PET-OMat-S (machine-learned potential) predicts that cubic AgTlVF6 (space group F-43m, cubic) (-3% (111) biaxial strain) has an energy relative to the unstrained cell of 3.312 meV/atom and a mean in-plane stress, positive in tension of -0.936 GPa.

PET-OMat-S (machine-learned potential) gives rhombohedral TiBi2FeO6 (space group R-3, rhombohedral) (+1.5% (0001) biaxial strain) an energy relative to the unstrained cell of 4.247 meV/atom and a mean in-plane stress, positive in tension of 3.408 GPa.

PET-OMat-S (machine-learned potential) gives rhombohedral Sc2TeS (space group R3m, rhombohedral) (+2% (10-10) biaxial strain) an energy relative to the unstrained cell of 8.476 meV/atom and a mean in-plane stress, positive in tension of 3.032 GPa.

GGA-PBEsol predicts that α-Ga2O3 (+1.2% (10-10) biaxial strain) has an energy relative to the unstrained cell of 2.923 meV/atom and a mean in-plane stress, positive in tension of 4.230 GPa.

GFN1-xTB (tight binding) gives Ga5N4Sb (space group R3m) (-0.5% biaxial strain in the (0001) plane) an energy relative to the unstrained cell of 0.439 meV/atom and a mean in-plane stress, positive in tension of -0.964 GPa.

MEAM (force field) predicts that tetragonal Fe5CoNi2 (space group I4/mmm, tetragonal) (-1% (001) biaxial strain) has an energy relative to the unstrained cell of 1.530 meV/atom and a mean in-plane stress, positive in tension of -2.217 GPa.

PET-MAD-S 1.6 (machine-learned potential) gives tetragonal Pd2AuMg (space group P42/mmc, tetragonal) (uniaxially strained by +0.5% along [110]) an energy relative to the unstrained cell of 0.125 meV/atom and a uniaxial stress, positive in tension of 0.475 GPa.

MACE-MPA-0 (machine-learned potential) predicts that rhombohedral IrPtGe2Si2 (space group R-3m, rhombohedral) (+1.2% (0001) biaxial strain) has an energy relative to the unstrained cell of 2.379 meV/atom and a mean in-plane stress, positive in tension of 1.889 GPa.